* tetragonal Zr2SiAs3 (space group P-4m2, no. 115): r²SCAN net magnetic moment μ 0.0 Bohr magnetons per atom